Computed values

- amorphous SiO2 surface model (OH coverage = 4.1 nm⁻²), band of the torsion of CH3 bonded to N (mixed with the antisymmetric Hf-N stretch of N bonded to two C and Hf; rock of CH3 bonded to N; one mode per cell) at the reacting site before the step O-H* + O-Hf(C5H5)(NMe2)2* → (O)2Hf(C5H5)(NMe2)* + HNMe2 (earlier: HfCp(NMe2)3 binds at O-H and loses NMe2 as HNMe2), in-plane cell area of 1.5 nm²: r2SCAN+rVV10 (remark: one small patch, and a learned potential made the glass) contribution of the assigned motion to the band 49 %